DFT results

When a Zn atom (bonded to 3 O at 1.87 to 1.93 Å) in a-InGaZnO4 (low density, 5.53 g/cc) (no defects, quench #3) is calculated with HSE06 on r2SCAN geometries (remark: such values missed their lab check; a learned potential made the glass), the ⁶⁷Zn C_Q is 53.4 MHz.